Ir(100) with one Ir atom 3.8 Å below the surface replaced by In
functional: BEEF-vdW on rescaled rev-vdW-DF2 geometries
remark: the same calculation in rev-vdW-DF2 missed its lab check on pure metals; the real surface reconstructs, unlike this one
substitution energy of In for Ir (In referenced to gas-phase InH₃ minus 3/2 H₂, Ir to solid Ir): -1.38 eV

Cu(100) with one Cu atom 5.4 Å below the surface replaced by S
functional: rev-vdW-DF2
remark: this method missed its lab check on pure metals
substitution energy ΔE_sub (S reservoir: H₂S gas minus H₂, Cu reservoir: solid Cu): 0.48 eV

Si-terminated PtSi(011) with one Pt atom 4.0 Å below the surface replaced by S, axes b < a < c
functional: RPBE on rescaled rev-vdW-DF2 geometries
remark: the same calculation in rev-vdW-DF2 missed its lab check on pure metals
substitution energy ΔE_sub (S reservoir: H₂S gas minus H₂, Pt reservoir: solid Pt): 3.32 eV

single Cu_Ru defect in the first atomic layer of Al/Ru-terminated RuAl(110)
functional: r²SCAN+rVV10 on rescaled rev-vdW-DF2 geometries
remark: the same calculation in rev-vdW-DF2 missed its lab check on pure metals; the slab may have a lower magnetic state
reaction energy ΔE for host + Cu(s) → Cu-substituted host + Ru(s): -0.37 eV
E_segr from a like site at 4.2 Å depth to this site (negative if exothermic): -0.68 eV

As in place of one Si atom in the top plane of the Ni/Si-terminated NiSi(111) surface, axes b < a < c
functional: rev-vdW-DF2
remark: this method missed its lab check on pure metals
substitution energy of As for Si (As referenced to gas-phase AsH₃ minus 3/2 H₂, Si to solid Si): -1.34 eV
E_segr from a like site at 4.9 Å depth to this site (negative if exothermic): -1.20 eV

N-doped stepped Rh(211) (one dopant atom on the Rh site 2.2 Å below the surface), N relaxes off the site
functional: rev-vdW-DF2
remark: this method missed its lab check on pure metals; metastable, as a structure with a displaced host atom lies lower
substitution energy of N for Rh (N referenced to gas-phase NH₃ minus 3/2 H₂, Rh to solid Rh): 1.78 eV
E_segr from a like site at 4.5 Å depth to this site (negative if exothermic): -1.76 eV

substitutional Zn on one Si site 3.2 Å below the Si-terminated Mo₃Si(110) surface
functional: BEEF-vdW on rescaled rev-vdW-DF2 geometries
remark: the same calculation in rev-vdW-DF2 missed its lab check on pure metals
reaction energy ΔE for host + Zn(s) → Zn-substituted host + Si(s): 1.18 eV

Ir on W's site in amorphous W64B20N16, mean over sites
functional: RPBE on r²SCAN geometries
remark: not checked against measurements; a learned potential made the glass
E_sub (vs. bulk Ir and bulk W): -0.09 eV

In_Rh defect 4.3 Å beneath the Al/Rh-terminated (110) surface of RhAl
functional: rev-vdW-DF2
remark: this method missed its lab check on pure metals
substitution energy of In for Rh (In referenced to gas-phase InH₃ minus 3/2 H₂, Rh to solid Rh): 1.84 eV

Si-terminated ZrSi₂(021) with one Zr atom 4.3 Å below the surface replaced by Al, axes c < a < b
functional: BEEF-vdW on rescaled rev-vdW-DF2 geometries
remark: the same calculation in rev-vdW-DF2 missed its lab check on pure metals
reaction energy ΔE for host + Al(s) → Al-substituted host + Zr(s): 3.92 eV

Sn in place of one Ni atom in the top plane of the ferromagnetic Ni(111) surface
functional: r²SCAN+rVV10 on rescaled rev-vdW-DF2 geometries
remark: the same calculation in rev-vdW-DF2 missed its lab check on pure metals
substitution energy (Sn taken from solid α-Sn, Ni returned to ferromagnetic solid Ni): -1.50 eV
E_segr from a like site at 4.0 Å depth to this site (negative if exothermic): -1.66 eV

Hf in place of one Co atom 4.1 Å below the Al/Co-terminated CoAl(110) surface
functional: rev-vdW-DF2
remark: this method missed its lab check on pure metals
Hf-on-Co substitutional formation energy E_form with chemical potentials from the elemental solids (Co ferromagnetic): 2.61 eV

substitutional Ir on the Zr site in amorphous Cu₅₀Zr₅₀, mean over sites
functional: r²SCAN
remark: not checked against measurements; a learned potential made the glass; only 1 site gave a value
E_sub (vs. bulk Ir and bulk Zr): -0.71 eV

Al-terminated θ-CuAl₂(001) surface with one Al atom at 2.3 Å depth replaced by Mg
functional: RPBE on rescaled rev-vdW-DF2 geometries
remark: the same calculation in rev-vdW-DF2 missed its lab check on pure metals
reaction energy ΔE for host + Mg(s) → Mg-substituted host + Al(s): 0.20 eV
E_segr from a like site at 4.7 Å depth to this site (negative if exothermic): 0.15 eV

F_Mo in MoSi₂(10-11) (hexagonal, Si termination, site depth 1.2 Å), F relaxes off the site
functional: RPBE on rescaled rev-vdW-DF2 geometries
remark: the same calculation in rev-vdW-DF2 missed its lab check on pure metals; metastable, as the impurity lies lower away from the site
formation energy of substitutional F on the Mo site relative to HF(g) − 1/2 H₂(g) and Mo(s): 1.78 eV
E_segr from a like site at 4.6 Å depth to this site (negative if exothermic): -2.25 eV

Ge in place of one Mo atom 2.1 Å below the Mo(110) surface
functional: r²SCAN+rVV10 on rescaled rev-vdW-DF2 geometries
remark: the same calculation in rev-vdW-DF2 missed its lab check on pure metals; run without spin, though it may be magnetic
reaction energy ΔE for host + Ge(s) → Ge-substituted host + Mo(s): 0.18 eV
E_segr from a like site at 4.4 Å depth to this site (negative if exothermic): 0.17 eV

Cl_Si in Ti₅Si₃(0001) (top surface layer, Si/Ti-terminated)
functional: RPBE on rescaled rev-vdW-DF2 geometries
remark: the same calculation in rev-vdW-DF2 missed its lab check on pure metals; metastable, as the impurity lies lower away from the site
formation energy of substitutional Cl on the Si site relative to HCl(g) − 1/2 H₂(g) and Si(s): -0.04 eV
E_segr from a like site at 5.1 Å depth to this site (negative if exothermic): -2.90 eV

one chlorine atom incorporated in MnP-type RhSi at the silicon lattice site 1.4 Å below the (011) surface terminated by silicon, axes b < a < c
functional: rev-vdW-DF2
remark: this method missed its lab check on pure metals; metastable, as the impurity lies over 1 eV lower away from the site
formation energy of substitutional Cl on the Si site relative to HCl(g) − 1/2 H₂(g) and Si(s): 3.01 eV
E_segr from a like site at 4.2 Å depth to this site (negative if exothermic): -0.33 eV

Rh_Ti defect 1.8 Å beneath the Si-terminated (111) surface of C54-TiSi₂, axes a < b < c
functional: rev-vdW-DF2
remark: this method missed its lab check on pure metals; the clean surface is partly reconstructed
reaction energy ΔE for host + Rh(s) → Rh-substituted host + Ti(s): 0.61 eV
E_segr from a like site at 4.7 Å depth to this site (negative if exothermic): -0.21 eV

Al-terminated γ-TiAl(110) with one Ti atom replaced by I at a depth of 1.3 Å, indices of the four-atom cell, I relaxes off the site
functional: BEEF-vdW on rescaled rev-vdW-DF2 geometries
remark: the same calculation in rev-vdW-DF2 missed its lab check on pure metals; metastable, as the impurity lies lower away from the site
formation energy of substitutional I on the Ti site relative to HI(g) − 1/2 H₂(g) and Ti(s): 0.87 eV
E_segr from a like site at 4.2 Å depth to this site (negative if exothermic): -2.24 eV

Cu_Ta in ε-TaN(10-11) (N termination, site depth 0.9 Å)
functional: r²SCAN+rVV10 on rescaled rev-vdW-DF2 geometries
remark: the same calculation in rev-vdW-DF2 missed its lab check on pure metals
reaction energy ΔE for host + Cu(s) → Cu-substituted host + Ta(s): 2.53 eV
E_segr from a like site at 3.3 Å depth to this site (negative if exothermic): -1.39 eV

Si-terminated NbSi₂(10-12) with one Nb atom 4.1 Å below the surface replaced by S, S relaxes off the site
functional: BEEF-vdW on rescaled rev-vdW-DF2 geometries
remark: the same calculation in rev-vdW-DF2 missed its lab check on pure metals
substitution energy ΔE_sub (S reservoir: H₂S gas minus H₂, Nb reservoir: solid Nb): 4.25 eV

Ni-terminated δ-Ni₂Si(100) with Ru substituted for one Ni atom 3.8 Å below the surface, axes b < a < c
functional: BEEF-vdW on rescaled rev-vdW-DF2 geometries
remark: the same calculation in rev-vdW-DF2 missed its lab check on pure metals; the clean slab may be magnetic
Ru-on-Ni substitutional formation energy E_form with chemical potentials from the elemental solids (Ni ferromagnetic): 0.33 eV

Si-terminated CoSi₂(111) with one Co atom 0.7 Å below the surface replaced by Hf
functional: BEEF-vdW on rescaled rev-vdW-DF2 geometries
remark: the same calculation in rev-vdW-DF2 missed its lab check on pure metals; the thin clean slab is slightly more stable with its upper planes slid
Hf-on-Co substitutional formation energy E_form with chemical potentials from the elemental solids (Co ferromagnetic): 0.92 eV

substitutional Zn on one Al site 4.0 Å below the Al-terminated Al₃Ti(110) surface
functional: rev-vdW-DF2
remark: this method missed its lab check on pure metals
reaction energy ΔE for host + Zn(s) → Zn-substituted host + Al(s): 0.55 eV

Ni_Al in Al₃Sc(111) (Al/Sc-terminated, site depth 2.5 Å)
functional: BEEF-vdW on rescaled rev-vdW-DF2 geometries
remark: the same calculation in rev-vdW-DF2 missed its lab check on pure metals
E_f(Ni_Al) referenced to solid Al and FM bulk Ni: 0.15 eV
E_segr from a like site at 4.9 Å depth to this site (negative if exothermic): 0.18 eV

substitutional Ir on the Ti site in amorphous Ti₃₅Al₁₅N₅₀, mean over sites
functional: r²SCAN
remark: not checked against measurements; a learned potential made the glass
E_sub (vs. bulk Ir and bulk Ti): 3.54 eV

Sn in place of one Pd atom 1.9 Å below the Pd(100) surface
functional: rev-vdW-DF2
remark: this method missed its lab check on pure metals
substitutional energy of Sn at the Pd site (reference states: crystalline α-Sn and Pd): -2.33 eV
E_segr from a like site at 3.9 Å depth to this site (negative if exothermic): -0.10 eV

Ru(0001) with one Ru atom 2.1 Å below the surface replaced by Sn
functional: r²SCAN+rVV10 on rescaled rev-vdW-DF2 geometries
remark: the same calculation in rev-vdW-DF2 missed its lab check on pure metals
substitutional energy of Sn at the Ru site (reference states: crystalline α-Sn and Ru): 0.70 eV
E_segr from a like site at 4.2 Å depth to this site (negative if exothermic): -0.02 eV

Pt_Al in NiAl(110) (Al/Ni-terminated, site depth 4.2 Å)
functional: r²SCAN+rVV10 on rescaled rev-vdW-DF2 geometries
remark: the same calculation in rev-vdW-DF2 missed its lab check on pure metals
reaction energy ΔE for host + Pt(s) → Pt-substituted host + Al(s): 0.77 eV

Pt(111) with one Pt atom 2.3 Å below the surface replaced by Ag
functional: RPBE on rescaled rev-vdW-DF2 geometries
remark: the same calculation in rev-vdW-DF2 missed its lab check on pure metals
reaction energy ΔE for host + Ag(s) → Ag-substituted host + Pt(s): 0.01 eV
E_segr from a like site at 4.6 Å depth to this site (negative if exothermic): -0.15 eV

Zn in place of one Al atom 2.2 Å below the Al/Ir-terminated IrAl(110) surface
functional: rev-vdW-DF2
remark: this method missed its lab check on pure metals
reaction energy ΔE for host + Zn(s) → Zn-substituted host + Al(s): 1.55 eV
E_segr from a like site at 4.4 Å depth to this site (negative if exothermic): 0.20 eV